DFT results

gas-phase dissociative electron attachment e⁻ + ZrCpCl3 → ZrCpCl2⁻ + Cl by r²SCAN-D4//ωB97X-D3(BJ) (remark: not checked against measurements; a ground state's spin is unsure) → thermodynamic energy threshold E_thr at 0 K 3.77 eV